Simulation summary

crystal  functional  remark  saddle-point energy with the helper on the nitride surface [eV]  E(TS) on oxide with the co-reactant [eV]
HF/TFA (280 °C, 3000 Pa)  B3LYP-D3(BJ)  the pressure is the additive's, beside 1,000 Pa of HF  -0.45  0.26